Na2ZrTeO6 (P21/c) | r²SCAN | formation enthalpy: -2.27 eV per atom
monoclinic Ag₂HgSnTeS₃ (Cm) | r²SCAN | formation enthalpy: -0.26 eV per atom
rhombohedral AlVO₃ (R3̄) | r²SCAN | formation enthalpy: -2.95 eV per atom
trigonal YAlTeO₆ (P3̄1c) | r²SCAN | formation enthalpy: -2.62 eV per atom
rhombohedral Ni₂FeSbO₆ (R3) | r²SCAN | formation enthalpy: -1.44 eV per atom
Ca6N3I2Br (P-3m1) | r²SCAN | formation enthalpy: -1.46 eV per atom
m-lanthanum vanadate | HSE06+D3 | formation enthalpy: -3.12 eV per atom
cubic Y₄MgIr (F4̄3m) | r²SCAN | formation enthalpy: -0.45 eV per atom